Calculated properties

Calculations on PbF2(110) on top of CuGaTe2(110) with r2SCAN+rVV10 with HSE06 band edges yield a valence offset (film less substrate) of -3.21 eV and a conduction offset (film less substrate) of 1.02 eV. With r2SCAN+rVV10 with HSE06 band edges, we obtain for Pr2O2S(01-11) on top of NaCl(100) (remark: 4f levels left out) a valence offset (film less substrate) of 2.04 eV and a conduction offset (film less substrate) of -0.773 eV. With r2SCAN+rVV10 with HSE06 band edges, we obtain for YCuS2(100) on top of BaSnO3(100) a valence offset (film less substrate) of 2.48 eV and a conduction offset (film less substrate) of 2.55 eV. With r2SCAN+rVV10 with HSE06 band edges, we obtain for YVO4(100) on top of LuVO4(100) a valence offset (film less substrate) of -0.263 eV and a conduction offset (film less substrate) of -0.230 eV.